Relaxed structures from a DFT study of Nb on Ta's site at the 1/2⟨111⟩ screw dislocation in Ta (Im-3m)

They can include metastable forms and reference structures, such as a clean host or a free molecule. Learned potentials proposed many of the starting structures, and made any amorphous part.

The defect in the dipole's cell (NbTa404), relaxed in PBEsol with the first 222 atoms held:
405
Lattice="20.1175 -20.9409 1.3583 20.1175 20.9409 -1.3583 0 0 8.5265" pbc="T T T"
Ta 11.43 10.471 -0.601
Ta 15.443 8.143 -0.408
Ta 23.479 8.151 -0.363
Ta 23.48 12.792 -0.355
Ta 19.458 5.823 -0.274
Ta 19.456 10.471 -0.34
Ta 19.476 1.164 -0.065
Ta 6.075 5.815 -0.018
Ta 15.485 -1.178 0.117
Ta 10.098 3.543 0.249
Ta 4.705 -1.177 0.336
Ta 10.095 8.146 0.263
Ta 11.452 -3.509 0.509
Ta 14.115 5.815 0.529
Ta 14.104 10.471 0.475
Ta 26.17 12.791 0.496
Ta 11.443 -8.153 0.598
Ta 18.118 8.146 0.607
Ta 22.138 10.472 0.596
Ta 8.746 1.156 0.714
Ta 4.737 3.485 0.741
Ta 22.137 5.828 0.661
Ta 22.138 15.115 0.682
Ta 18.129 3.491 0.756
Ta 7.401 -5.836 0.891
Ta 14.124 1.143 0.868
Ta 18.154 -1.172 1.024
Ta 22.176 -3.49 1.143
Ta 8.749 5.826 1.104
Ta 18.168 -5.827 1.238
Ta 3.366 -3.504 1.169
Ta 7.351 -1.213 1.179
Ta 22.187 -12.796 1.279
Ta 22.187 -8.145 1.292
Ta 14.141 -3.52 1.258
Ta 26.201 -10.47 1.424
Ta 14.135 -8.151 1.41
Ta 12.771 8.145 1.365
Ta 12.771 3.489 1.484
Ta 16.779 10.472 1.513
Ta 24.824 10.471 1.48
Ta 10.095 -5.832 1.634
Ta 10.096 -1.192 1.639
Ta 16.785 5.818 1.579
Ta 20.797 8.15 1.568
Ta 20.796 12.794 1.581
Ta 24.825 15.109 1.56
Ta 20.803 3.499 1.711
Ta 16.803 1.158 1.829
Ta 7.421 3.49 1.853
Ta 6.049 -3.521 2.023
Ta 20.829 -1.164 1.964
Ta 16.823 -3.507 2.117
Ta 12.84 -1.213 2.105
Ta 20.849 -10.471 2.239
Ta 20.847 -5.822 2.173
Ta 11.442 5.825 2.249
Ta 11.43 10.471 2.241
Ta 24.862 -12.799 2.291
Ta 16.826 -8.151 2.261
Ta 24.862 -8.143 2.306
Ta 12.789 -5.837 2.379
Ta 6.066 1.143 2.444
Ta 15.443 8.143 2.435
Ta 28.875 -10.47 2.5
Ta 23.479 8.151 2.48
Ta 19.456 10.471 2.502
Ta 23.48 12.792 2.488
Ta 11.444 1.152 2.59
Ta 15.453 3.483 2.594
Ta 19.458 5.823 2.568
Ta 8.746 -8.153 2.663
Ta 8.739 -3.509 2.764
Ta 19.476 1.164 2.777
Ta 6.075 5.815 2.825
Ta 19.502 -3.498 3.03
Ta 15.485 -1.178 2.959
Ta 23.519 -15.124 3.134
Ta 10.098 3.543 3.091
Ta 10.095 8.146 3.105
Ta 23.526 -10.471 3.228
Ta 19.508 -8.149 3.173
Ta 15.482 -5.833 3.197
Ta 23.52 -5.817 3.162
Ta 4.705 -1.177 3.178
Ta 14.104 10.471 3.317
Ta 26.17 12.791 3.339
Ta 27.534 -12.796 3.361
Ta 11.443 -8.153 3.44
Ta 11.452 -3.509 3.352
Ta 14.115 5.815 3.371
Ta 18.118 8.146 3.449
Ta 22.138 10.472 3.438
Ta 22.137 5.828 3.503
Ta 22.138 15.115 3.524
Ta 8.746 1.156 3.556
Ta 4.737 3.485 3.583
Ta 18.129 3.491 3.598
Ta 7.401 -5.836 3.733
Ta 14.124 1.143 3.71
Ta 18.154 -1.172 3.866
Ta 8.749 5.826 3.946
Ta 3.366 -3.504 4.011
Ta 22.176 -3.49 3.985
Ta 7.351 -1.213 4.021
Ta 22.187 -12.796 4.121
Ta 22.187 -8.145 4.134
Ta 18.168 -5.827 4.08
Ta 14.141 -3.52 4.1
Ta 12.771 8.145 4.207
Ta 26.201 -10.47 4.266
Ta 14.135 -8.151 4.252
Ta 12.771 3.489 4.326
Ta 24.824 10.471 4.322
Ta 16.785 5.818 4.422
Ta 20.797 8.15 4.41
Ta 16.779 10.472 4.355
Ta 20.796 12.794 4.423
Ta 24.825 15.109 4.402
Ta 10.095 -5.832 4.476
Ta 10.096 -1.192 4.481
Ta 20.803 3.499 4.553
Ta 16.803 1.158 4.671
Ta 7.421 3.49 4.695
Ta 20.829 -1.164 4.806
Ta 6.049 -3.521 4.865
Ta 12.84 -1.213 4.947
Ta 20.846 -5.822 5.015
Ta 16.823 -3.507 4.959
Ta 24.862 -12.799 5.134
Ta 20.849 -10.471 5.081
Ta 16.826 -8.151 5.103
Ta 24.862 -8.143 5.149
Ta 11.441 5.825 5.091
Ta 11.43 10.471 5.083
Ta 12.789 -5.837 5.221
Ta 28.875 -10.47 5.342
Ta 6.066 1.143 5.286
Ta 15.443 8.143 5.277
Ta 23.479 8.151 5.322
Ta 19.456 10.471 5.344
Ta 23.48 12.792 5.33
Ta 11.444 1.152 5.432
Ta 15.453 3.483 5.436
Ta 19.458 5.823 5.41
Ta 8.746 -8.153 5.505
Ta 8.739 -3.509 5.606
Ta 19.476 1.164 5.619
Ta 6.075 5.815 5.667
Ta 15.485 -1.178 5.801
Ta 19.502 -3.498 5.872
Ta 10.098 3.543 5.934
Ta 10.094 8.146 5.947
Ta 23.519 -15.124 5.976
Ta 19.508 -8.149 6.015
Ta 15.482 -5.833 6.039
Ta 23.52 -5.817 6.004
Ta 4.705 -1.177 6.02
Ta 23.526 -10.471 6.07
Ta 27.534 -12.796 6.204
Ta 11.452 -3.509 6.194
Ta 14.115 5.815 6.213
Ta 14.104 10.471 6.159
Ta 26.17 12.791 6.181
Ta 11.443 -8.153 6.282
Ta 22.137 5.828 6.345
Ta 18.118 8.146 6.291
Ta 22.138 10.472 6.28
Ta 8.746 1.156 6.398
Ta 4.736 3.485 6.425
Ta 18.129 3.491 6.441
Ta 22.138 15.115 6.365
Ta 7.401 -5.836 6.575
Ta 14.124 1.143 6.553
Ta 18.154 -1.172 6.708
Ta 22.176 -3.49 6.827
Ta 8.749 5.826 6.788
Ta 18.168 -5.827 6.922
Ta 3.366 -3.504 6.854
Ta 14.141 -3.52 6.942
Ta 7.351 -1.213 6.863
Ta 22.187 -12.796 6.963
Ta 22.187 -8.145 6.976
Ta 12.771 8.145 7.049
Ta 26.201 -10.47 7.108
Ta 14.135 -8.151 7.094
Ta 12.771 3.489 7.168
Ta 16.779 10.472 7.197
Ta 24.824 10.471 7.163
Ta 24.825 15.109 7.244
Ta 10.095 -5.832 7.318
Ta 10.096 -1.192 7.323
Ta 16.785 5.818 7.263
Ta 20.797 8.15 7.252
Ta 20.796 12.794 7.264
Ta 20.803 3.499 7.395
Ta 16.803 1.158 7.513
Ta 7.421 3.49 7.536
Ta 20.829 -1.164 7.649
Ta 6.049 -3.521 7.707
Ta 16.823 -3.507 7.802
Ta 12.839 -1.213 7.789
Ta 20.849 -10.471 7.924
Ta 16.826 -8.151 7.946
Ta 20.847 -5.822 7.858
Ta 11.442 5.825 7.933
Ta 24.862 -12.799 7.976
Ta 24.862 -8.143 7.991
Ta 12.789 -5.837 8.063
Ta 6.066 1.143 8.128
Ta 28.875 -10.47 8.185
Ta 8.746 -8.153 8.347
Ta 11.444 1.152 8.274
Ta 15.453 3.483 8.277
Ta 8.739 -3.509 8.448
Ta 19.502 -3.498 8.715
Ta 23.519 -15.124 8.819
Ta 23.52 -5.817 8.846
Ta 23.526 -10.471 8.913
Ta 19.508 -8.149 8.858
Ta 15.482 -5.833 8.882
Ta 27.534 -12.796 9.046
Ta 20.805 17.443 -1.095
Ta 27.516 10.472 -0.531
Ta 15.443 12.799 -0.393
Ta 23.482 3.507 -0.218
Ta 19.461 15.12 -0.248
Ta 34.246 3.511 -0.12
Ta 19.476 19.779 -0.01
Ta 30.219 1.2 0.251
Ta 30.208 5.837 0.265
Ta 27.537 -3.486 0.413
Ta 36.918 -1.16 0.41
Ta 27.534 -8.143 0.534
Ta 26.17 8.152 0.489
Ta 26.166 3.52 0.64
Ta 18.118 12.796 0.62
Nb 32.947 1.21 0.72
Ta 31.556 -5.826 0.796
Ta 18.131 17.451 0.797
Ta 22.152 1.172 0.875
Ta 26.183 -1.142 1.03
Ta 32.903 5.836 1.008
Ta 18.165 -15.116 1.218
Ta 35.571 -3.488 1.16
Ta 31.57 -1.152 1.19
Ta 18.168 -10.472 1.304
Ta 28.863 8.156 1.301
Ta 14.135 -12.791 1.403
Ta 26.192 -5.813 1.369
Ta 28.855 3.51 1.387
Ta 12.771 12.797 1.379
Ta 3.385 1.16 1.488
Ta 24.823 5.833 1.543
Ta 10.094 -10.469 1.628
Ta 30.211 -8.145 1.636
Ta 30.211 -3.539 1.647
Ta 35.585 1.173 1.559
Ta 16.787 15.124 1.608
Ta 20.804 17.443 1.747
Ta 24.821 1.179 1.782
Ta 20.829 -19.777 1.908
Ta 34.231 -5.817 1.918
Ta 31.566 3.514 1.975
Ta 16.815 -17.44 2.087
Ta 20.844 -15.12 2.147
Ta 24.854 -3.482 2.147
Ta 28.864 -1.147 2.142
Ta 31.559 8.155 2.078
Ta 16.825 -12.792 2.254
Ta 2.035 -1.171 2.281
Ta 34.248 -1.156 2.308
Ta 27.516 10.472 2.311
Ta 12.79 -10.47 2.43
Ta 27.516 5.838 2.361
Ta 15.443 12.799 2.45
Ta 28.865 -5.822 2.492
Ta 38.266 1.173 2.456
Ta 27.466 1.213 2.637
Ta 23.482 3.507 2.624
Ta 19.461 15.12 2.594
Ta 34.257 3.528 2.726
Ta 19.477 19.779 2.832
Ta 32.885 -3.491 2.892
Ta 23.502 -1.158 2.912
Ta 19.499 -17.443 2.993
Ta 30.21 1.195 3.097
Ta 30.209 5.834 3.106
Ta 15.48 -15.108 3.18
Ta 19.508 -12.794 3.161
Ta 15.481 -10.471 3.261
Ta 27.536 -3.485 3.255
Ta 36.923 -1.158 3.253
Ta 26.17 8.152 3.331
Ta 27.534 -8.143 3.376
Ta 26.165 3.52 3.483
Ta 18.118 12.797 3.462
Ta 31.556 -5.826 3.638
Ta 32.955 1.215 3.557
Ta 18.132 17.451 3.64
Ta 22.152 1.173 3.717
Ta 22.175 -17.45 3.944
Ta 26.182 -1.142 3.872
Ta 32.903 5.839 3.851
Ta 35.571 -3.485 4.004
Ta 31.563 -1.153 4.03
Ta 18.166 -15.116 4.06
Ta 18.168 -10.472 4.146
Ta 28.863 8.155 4.143
Ta 14.135 -12.79 4.245
Ta 26.192 -5.813 4.211
Ta 28.853 3.511 4.23
Ta 12.771 12.797 4.222
Ta 3.385 1.16 4.33
Ta 35.598 1.177 4.4
Ta 24.824 5.833 4.385
Ta 16.786 15.125 4.449
Ta 10.094 -10.469 4.471
Ta 30.211 -8.145 4.478
Ta 30.209 -3.541 4.49
Ta 24.821 1.179 4.625
Ta 20.805 17.443 4.59
Ta 20.828 -19.777 4.75
Ta 34.231 -5.816 4.76
Ta 31.567 3.51 4.814
Ta 16.822 -17.437 4.93
Ta 31.56 8.156 4.919
Ta 20.845 -15.12 4.989
Ta 24.854 -3.482 4.989
Ta 28.862 -1.148 4.985
Ta 16.825 -12.791 5.096
Ta 2.035 -1.171 5.123
Ta 34.24 -1.143 5.146
Ta 27.516 5.838 5.204
Ta 27.516 10.471 5.153
Ta 12.79 -10.47 5.272
Ta 28.864 -5.823 5.334
Ta 38.27 1.172 5.299
Ta 15.443 12.799 5.292
Ta 19.46 15.12 5.436
Ta 27.469 1.213 5.48
Ta 23.482 3.507 5.466
Ta 34.256 3.52 5.564
Ta 32.886 -3.491 5.734
Ta 19.476 19.778 5.674
Ta 19.501 -17.442 5.835
Ta 23.503 -1.157 5.754
Ta 30.217 1.193 5.937
Ta 30.21 5.836 5.947
Ta 15.481 -15.109 6.024
Ta 19.509 -12.793 6.003
Ta 15.482 -10.47 6.104
Ta 27.536 -3.486 6.097
Ta 36.921 -1.161 6.093
Ta 27.534 -8.143 6.218
Ta 26.17 8.152 6.173
Ta 26.165 3.52 6.325
Ta 18.119 12.796 6.304
Ta 32.957 1.215 6.409
Ta 31.557 -5.826 6.48
Ta 18.131 17.451 6.482
Ta 22.152 1.172 6.559
Ta 26.183 -1.142 6.714
Ta 32.906 5.84 6.692
Ta 22.175 -17.45 6.786
Ta 35.569 -3.485 6.846
Ta 18.167 -15.115 6.902
Ta 31.562 -1.156 6.871
Ta 18.168 -10.472 6.988
Ta 28.863 8.156 6.985
Ta 14.136 -12.79 7.087
Ta 26.192 -5.813 7.054
Ta 28.853 3.51 7.071
Ta 12.771 12.796 7.064
Ta 3.385 1.16 7.173
Ta 35.606 1.174 7.24
Ta 24.823 5.833 7.227
Ta 10.094 -10.469 7.313
Ta 30.211 -8.145 7.321
Ta 30.209 -3.543 7.332
Ta 16.787 15.124 7.291
Ta 24.822 1.179 7.466
Ta 20.83 -19.777 7.592
Ta 34.231 -5.816 7.602
Ta 31.559 3.524 7.652
Ta 16.822 -17.436 7.771
Ta 20.845 -15.12 7.832
Ta 24.854 -3.482 7.831
Ta 28.864 -1.147 7.828
Ta 31.56 8.156 7.762
Ta 16.825 -12.792 7.938
Ta 2.034 -1.171 7.965
Ta 34.243 -1.146 7.985
Ta 27.516 5.838 8.045
Ta 12.79 -10.47 8.114
Ta 38.271 1.172 8.144
Ta 28.865 -5.823 8.177
Ta 27.47 1.213 8.323
Ta 32.886 -3.489 8.576
Ta 23.503 -1.157 8.596
Ta 19.5 -17.443 8.677
Ta 19.509 -12.794 8.845
Ta 15.479 -15.112 8.867
Ta 15.482 -10.471 8.946
Ta 22.175 -17.45 9.628

The defect in the dipole's cell (NbTa404), relaxed in PBEsol with the first 222 atoms held:
405
Lattice="20.1175 -20.9409 1.3583 20.1175 20.9409 -1.3583 0 0 8.5265" pbc="T T T"
Ta 11.43 10.471 -0.601
Ta 27.516 10.471 -0.531
Ta 15.443 8.143 -0.408
Ta 23.479 8.151 -0.363
Ta 23.48 12.792 -0.355
Ta 19.458 5.823 -0.274
Ta 19.456 10.471 -0.34
Ta 23.482 3.508 -0.218
Ta 19.476 1.164 -0.065
Ta 6.075 5.815 -0.018
Ta 15.485 -1.178 0.117
Ta 10.098 3.543 0.249
Ta 10.095 8.146 0.263
Ta 27.534 -8.144 0.534
Ta 11.452 -3.509 0.509
Ta 14.115 5.815 0.529
Ta 26.17 8.152 0.489
Ta 14.104 10.471 0.475
Ta 26.17 12.791 0.496
Ta 11.443 -8.153 0.598
Ta 18.118 8.146 0.607
Ta 22.138 10.472 0.596
Ta 8.746 1.156 0.714
Ta 22.137 5.828 0.661
Ta 18.129 3.491 0.756
Ta 7.401 -5.836 0.891
Ta 14.124 1.143 0.868
Ta 22.152 1.173 0.875
Ta 18.154 -1.172 1.024
Ta 22.176 -3.49 1.143
Ta 8.749 5.826 1.104
Ta 18.168 -5.827 1.238
Ta 7.351 -1.213 1.179
Ta 22.187 -8.145 1.292
Ta 14.141 -3.52 1.258
Ta 26.201 -10.47 1.424
Ta 14.135 -8.151 1.41
Ta 26.191 -5.814 1.37
Ta 12.771 8.145 1.365
Ta 12.771 3.489 1.484
Ta 24.823 5.833 1.543
Ta 16.779 10.472 1.513
Ta 24.824 10.471 1.48
Ta 10.095 -5.832 1.634
Ta 10.096 -1.192 1.639
Ta 16.785 5.818 1.579
Ta 20.797 8.15 1.568
Ta 24.825 15.109 1.56
Ta 20.803 3.499 1.711
Ta 16.803 1.158 1.829
Ta 7.421 3.49 1.853
Ta 6.049 -3.521 2.023
Ta 20.829 -1.164 1.964
Ta 16.823 -3.507 2.117
Ta 24.853 -3.483 2.147
Ta 12.84 -1.213 2.105
Ta 20.847 -5.822 2.173
Ta 11.442 5.825 2.249
Ta 11.43 10.471 2.241
Ta 24.862 -12.799 2.291
Ta 16.826 -8.151 2.261
Ta 24.862 -8.143 2.306
Ta 27.516 10.471 2.311
Ta 12.789 -5.837 2.379
Ta 15.443 8.143 2.435
Ta 28.875 -10.47 2.5
Ta 23.479 8.151 2.48
Ta 19.456 10.471 2.502
Ta 23.48 12.792 2.488
Ta 11.444 1.152 2.59
Ta 15.453 3.483 2.594
Ta 23.482 3.508 2.624
Ta 19.458 5.823 2.568
Ta 8.746 -8.153 2.663
Ta 8.739 -3.509 2.764
Ta 19.476 1.164 2.777
Ta 6.075 5.815 2.825
Ta 23.503 -1.157 2.912
Ta 19.502 -3.498 3.03
Ta 15.485 -1.178 2.959
Ta 10.098 3.543 3.091
Ta 10.095 8.146 3.105
Ta 23.526 -10.471 3.228
Ta 19.508 -8.149 3.173
Ta 15.482 -5.833 3.197
Ta 23.52 -5.817 3.162
Ta 26.17 8.152 3.331
Ta 14.104 10.471 3.317
Ta 26.17 12.791 3.339
Ta 27.534 -12.796 3.361
Ta 11.443 -8.153 3.44
Ta 27.534 -8.144 3.376
Ta 11.452 -3.509 3.352
Ta 14.115 5.815 3.371
Ta 18.118 8.146 3.449
Ta 22.138 10.472 3.438
Ta 22.137 5.828 3.503
Ta 8.746 1.156 3.556
Ta 18.129 3.491 3.598
Ta 7.401 -5.836 3.733
Ta 14.124 1.143 3.71
Ta 22.152 1.173 3.717
Ta 18.154 -1.172 3.866
Ta 8.749 5.826 3.946
Ta 22.176 -3.49 3.985
Ta 7.351 -1.213 4.021
Ta 22.187 -8.145 4.134
Ta 18.168 -5.827 4.08
Ta 14.141 -3.52 4.1
Ta 26.191 -5.814 4.212
Ta 12.771 8.145 4.207
Ta 26.201 -10.47 4.266
Ta 14.135 -8.151 4.252
Ta 12.771 3.489 4.326
Ta 24.824 10.471 4.322
Ta 16.785 5.818 4.422
Ta 24.823 5.833 4.386
Ta 20.797 8.15 4.41
Ta 16.779 10.472 4.355
Ta 24.825 15.109 4.402
Ta 10.095 -5.832 4.476
Ta 10.096 -1.192 4.481
Ta 20.803 3.499 4.553
Ta 16.803 1.158 4.671
Ta 7.421 3.49 4.695
Ta 20.829 -1.164 4.806
Ta 6.049 -3.521 4.865
Ta 12.84 -1.213 4.947
Ta 20.846 -5.822 5.015
Ta 16.823 -3.507 4.959
Ta 24.853 -3.483 4.989
Ta 24.862 -12.799 5.134
Ta 16.826 -8.151 5.103
Ta 24.862 -8.143 5.149
Ta 11.441 5.825 5.091
Ta 11.43 10.471 5.083
Ta 12.789 -5.837 5.221
Ta 27.516 10.471 5.153
Ta 28.875 -10.47 5.342
Ta 15.443 8.143 5.277
Ta 23.479 8.151 5.322
Ta 19.456 10.471 5.344
Ta 23.48 12.792 5.33
Ta 11.444 1.152 5.432
Ta 15.453 3.483 5.436
Ta 19.458 5.823 5.41
Ta 8.746 -8.153 5.505
Ta 23.482 3.508 5.466
Ta 8.739 -3.509 5.606
Ta 19.476 1.164 5.619
Ta 6.075 5.815 5.667
Ta 15.485 -1.178 5.801
Ta 23.503 -1.157 5.754
Ta 19.502 -3.498 5.872
Ta 10.098 3.543 5.934
Ta 10.094 8.146 5.947
Ta 19.508 -8.149 6.015
Ta 15.482 -5.833 6.039
Ta 23.52 -5.817 6.004
Ta 23.526 -10.471 6.07
Ta 27.534 -12.796 6.204
Ta 27.534 -8.144 6.218
Ta 11.452 -3.509 6.194
Ta 14.115 5.815 6.213
Ta 26.17 8.152 6.173
Ta 14.104 10.471 6.159
Ta 26.17 12.791 6.181
Ta 11.443 -8.153 6.282
Ta 22.137 5.828 6.345
Ta 18.118 8.146 6.291
Ta 22.138 10.472 6.28
Ta 8.746 1.156 6.398
Ta 18.129 3.491 6.441
Ta 7.401 -5.836 6.575
Ta 14.124 1.143 6.553
Ta 22.152 1.173 6.559
Ta 18.154 -1.172 6.708
Ta 22.176 -3.49 6.827
Ta 8.749 5.826 6.788
Ta 18.168 -5.827 6.922
Ta 14.141 -3.52 6.942
Ta 7.351 -1.213 6.863
Ta 22.187 -8.145 6.976
Ta 12.771 8.145 7.049
Ta 26.201 -10.47 7.108
Ta 14.135 -8.151 7.094
Ta 26.191 -5.814 7.054
Ta 12.771 3.489 7.168
Ta 24.823 5.833 7.227
Ta 16.779 10.472 7.197
Ta 24.824 10.471 7.163
Ta 24.825 15.109 7.244
Ta 10.095 -5.832 7.318
Ta 10.096 -1.192 7.323
Ta 16.785 5.818 7.263
Ta 20.797 8.15 7.252
Ta 20.803 3.499 7.395
Ta 16.803 1.158 7.513
Ta 7.421 3.49 7.536
Ta 20.829 -1.164 7.649
Ta 6.049 -3.521 7.707
Ta 16.823 -3.507 7.802
Ta 24.853 -3.483 7.831
Ta 12.839 -1.213 7.789
Ta 16.826 -8.151 7.946
Ta 20.847 -5.822 7.858
Ta 11.442 5.825 7.933
Ta 24.862 -12.799 7.976
Ta 24.862 -8.143 7.991
Ta 12.789 -5.837 8.063
Ta 28.875 -10.47 8.185
Ta 8.746 -8.153 8.347
Ta 11.444 1.152 8.274
Ta 15.453 3.483 8.277
Ta 8.739 -3.509 8.448
Ta 23.503 -1.157 8.596
Ta 19.502 -3.498 8.715
Ta 23.52 -5.817 8.846
Ta 23.526 -10.471 8.913
Ta 19.508 -8.149 8.858
Ta 15.482 -5.833 8.882
Ta 27.534 -12.796 9.046
Ta 20.805 17.443 -1.095
Ta 15.443 12.8 -0.394
Ta 19.461 15.119 -0.249
Ta 34.254 3.521 -0.122
Ta 19.478 19.778 -0.01
Ta 4.705 -1.177 0.336
Ta 30.208 1.193 0.262
Ta 30.21 5.833 0.264
Ta 27.535 -3.488 0.414
Ta 36.928 -1.17 0.417
Ta 26.165 3.521 0.639
Ta 18.118 12.796 0.62
Ta 32.945 1.215 0.735
Ta 4.736 3.485 0.741
Ta 22.139 15.115 0.681
Ta 31.557 -5.824 0.793
Ta 18.131 17.45 0.796
Ta 26.183 -1.142 1.031
Ta 32.904 5.836 1.009
Ta 18.167 -15.113 1.218
Ta 3.366 -3.504 1.169
Ta 35.568 -3.485 1.156
Ta 31.559 -1.158 1.187
Ta 22.187 -12.796 1.279
Ta 18.167 -10.472 1.304
Ta 28.863 8.155 1.3
Ta 14.135 -12.789 1.403
Ta 28.853 3.51 1.388
Ta 12.771 12.797 1.379
Ta 3.384 1.16 1.488
Ta 10.094 -10.469 1.628
Ta 30.212 -8.145 1.635
Ta 30.208 -3.542 1.646
Ta 35.6 1.179 1.558
Ta 20.797 12.794 1.58
Ta 16.787 15.124 1.606
Ta 20.807 17.442 1.747
Ta 24.822 1.179 1.781
Ta 20.825 -19.777 1.907
Ta 34.23 -5.814 1.915
Ta 31.564 3.511 1.98
Ta 16.823 -17.427 2.098
Ta 20.845 -15.12 2.148
Ta 31.56 8.154 2.079
Ta 20.849 -10.471 2.24
Ta 28.861 -1.153 2.158
Ta 16.825 -12.792 2.255
Ta 2.036 -1.171 2.28
Ta 34.242 -1.14 2.292
Ta 12.789 -10.47 2.43
Ta 6.065 1.143 2.443
Ta 27.517 5.838 2.361
Ta 15.443 12.8 2.449
Ta 28.864 -5.825 2.49
Ta 38.267 1.172 2.455
Ta 27.467 1.213 2.635
Ta 19.46 15.12 2.593
Ta 34.255 3.52 2.717
Ta 19.478 19.775 2.83
Ta 32.886 -3.488 2.885
Ta 19.501 -17.443 2.994
Ta 23.519 -15.125 3.134
Ta 30.212 1.193 3.104
Ta 30.209 5.833 3.107
Ta 15.478 -15.106 3.184
Ta 19.509 -12.793 3.162
Ta 4.706 -1.177 3.178
Ta 15.481 -10.471 3.262
Ta 27.534 -3.488 3.257
Ta 36.921 -1.158 3.255
Ta 26.165 3.521 3.482
Ta 18.118 12.796 3.462
Ta 22.139 15.115 3.523
Ta 31.557 -5.825 3.635
Ta 32.957 1.213 3.573
Ta 4.737 3.485 3.583
Ta 18.13 17.451 3.64
Ta 22.175 -17.45 3.944
Ta 26.183 -1.141 3.873
Ta 32.904 5.837 3.851
Ta 3.366 -3.504 4.011
Ta 35.571 -3.487 3.997
Ta 31.558 -1.158 4.028
Ta 18.166 -15.116 4.062
Ta 22.188 -12.796 4.121
Ta 18.168 -10.471 4.146
Ta 28.863 8.155 4.143
Ta 14.135 -12.788 4.245
Ta 28.855 3.51 4.23
Ta 12.771 12.797 4.221
Ta 3.386 1.16 4.33
Ta 35.603 1.178 4.412
Ta 20.797 12.793 4.422
Ta 16.786 15.125 4.449
Ta 10.094 -10.47 4.47
Ta 30.212 -8.145 4.477
Ta 30.207 -3.542 4.489
Ta 24.823 1.179 4.623
Ta 20.805 17.442 4.59
Ta 20.828 -19.777 4.75
Ta 34.231 -5.814 4.757
Ta 31.565 3.509 4.821
Ta 16.82 -17.438 4.936
Ta 31.559 8.155 4.92
Ta 20.846 -15.119 4.99
Ta 28.864 -1.151 5
Ta 16.825 -12.792 5.098
Ta 20.849 -10.471 5.082
Ta 2.035 -1.171 5.123
Ta 34.239 -1.15 5.13
Ta 27.517 5.838 5.203
Ta 12.789 -10.47 5.273
Ta 28.864 -5.824 5.333
Ta 6.066 1.143 5.286
Ta 38.28 1.17 5.293
Ta 15.443 12.799 5.291
Ta 19.461 15.119 5.435
Ta 27.469 1.214 5.477
Ta 34.25 3.534 5.555
Ta 32.884 -3.49 5.728
Ta 19.474 19.778 5.673
Ta 19.501 -17.44 5.836
Ta 30.218 1.193 5.946
Ta 30.21 5.833 5.949
Ta 15.483 -15.106 6.025
Ta 23.519 -15.125 5.977
Ta 19.509 -12.794 6.004
Ta 4.705 -1.177 6.02
Ta 15.481 -10.471 6.104
Ta 27.536 -3.488 6.099
Ta 36.922 -1.159 6.094
Ta 26.166 3.52 6.324
Ta 18.118 12.796 6.304
Ta 32.97 1.22 6.414
Ta 4.736 3.485 6.425
Ta 22.139 15.115 6.365
Ta 31.556 -5.824 6.478
Ta 18.132 17.448 6.48
Ta 26.183 -1.142 6.715
Ta 32.902 5.84 6.695
Ta 22.174 -17.451 6.786
Ta 35.57 -3.482 6.84
Ta 18.166 -15.117 6.905
Ta 3.367 -3.504 6.854
Ta 31.567 -1.151 6.873
Ta 22.187 -12.796 6.964
Ta 18.168 -10.472 6.988
Ta 28.863 8.154 6.985
Ta 14.135 -12.789 7.088
Ta 28.855 3.51 7.072
Ta 12.771 12.798 7.063
Ta 3.384 1.16 7.173
Nb 35.597 1.178 7.246
Ta 10.094 -10.47 7.313
Ta 30.212 -8.145 7.319
Ta 30.21 -3.539 7.331
Ta 20.797 12.794 7.264
Ta 16.786 15.124 7.291
Ta 24.822 1.179 7.465
Ta 20.83 -19.777 7.594
Ta 34.231 -5.813 7.6
Ta 31.568 3.51 7.663
Ta 16.814 -17.445 7.778
Ta 20.844 -15.121 7.833
Ta 28.864 -1.152 7.841
Ta 31.559 8.155 7.763
Ta 16.825 -12.792 7.94
Ta 20.849 -10.471 7.924
Ta 2.034 -1.171 7.965
Ta 34.249 -1.134 7.978
Ta 27.517 5.838 8.045
Ta 12.79 -10.47 8.115
Ta 6.066 1.143 8.128
Ta 38.257 1.17 8.14
Ta 28.865 -5.824 8.175
Ta 27.466 1.213 8.319
Ta 32.887 -3.486 8.569
Ta 19.495 -17.445 8.678
Ta 23.519 -15.125 8.819
Ta 19.509 -12.794 8.846
Ta 15.48 -15.11 8.868
Ta 15.481 -10.47 8.946
Ta 22.173 -17.451 9.628
